Computed values

orthorhombic Al3AuBa2 (space group #69) was studied in DFT-r2SCAN, where its resistivity–mean free path product along the worst axis equals 42.1 ×10⁻¹⁶ Ω m².
monoclinic ordered PtSe0.5S1.5 (space group #12) was studied in r²SCAN+rVV10, where its valence-band density-of-states effective mass equals 3.5 mₑ, its N_V (300 K) equals 1.6e+20 cm⁻³ and its energy separation between the two highest valence bands equals 0.09 eV.
monoclinic AsMnPd (space group #11) was studied in DFT-r2SCAN, where its Mn 3d projected DOS at the Fermi level (states/eV per Mn atom) equals 0.49, its Pd 4d projected DOS at the Fermi level (states/eV per Pd atom) equals 0.34, its As 4s projected DOS at the Fermi level (states/eV per As atom) equals 0.046 and its As 4p projected DOS at the Fermi level (states/eV per As atom) equals 0.39.
Within DFT-r2SCAN, orthorhombic B4CaMn (space group #65) is found to have a lightness (L*) of 76, a CIELAB a* of -2, a CIE 1976 b* coordinate of 5 and a chroma (C*_ab) of 6.
Within r²SCAN+U+rVV10, monoclinic Cs6FeO5Zn (space group #8) is found to have a maximum spin moment within an atomic sphere of 3.23 μ_B.
Within r²SCAN+rVV10, monoclinic BiNd2Rb3Se6 (space group #12) (remark: 4f levels left out) is found to have an energy above the hull (EAH) of 0.0 meV per atom and a ρ of 5.31 g/cm3.
Within DFT-r2SCAN, tetragonal AuNi8 (space group #139) is found to have a mean ε2 over 800–2500 nm (interband only, no Drude term) of 37.
Within DFT-r2SCAN, rhombohedral Ag3Ca4In (space group #166) is found to have a mean Ca Bader volume of 15.2 Å3, a mean Ag Bader volume of 35.2 Å3 and a mean In Bader volume of 40.4 Å3.
orthorhombic As2Au3Ca8 (space group #65) was studied in DFT-r2SCAN, where its imaginary part of the dielectric constant due to interband transitions at 3 eV equals 9.3 and its imaginary part of the dielectric constant due to interband transitions at 5 eV equals 5.1.
trigonal Se3Ti2 (space group #163) was studied in DFT-r2SCAN, where its average net Bader charge per Ti atom equals 1.57 e and its average net Bader charge per Se atom equals -1.05 e.
orthorhombic C2CeNi (space group #38) was studied in DFT-r2SCAN, where its G-modulus equals 85.6 GPa, its Young modulus equals 213 GPa, its negative ratio of transverse to axial strain equals 0.25, its ρ equals 7.02 g/cm3, its inverse volume compressibility equals 136 GPa and its universal anisotropy factor A_U equals 0.32.
Within DFT-r2SCAN, Mn3Rh4Ge (space group I4/mmm) is found to have a mean ε2 over 800–2500 nm (interband only, no Drude term) of 28.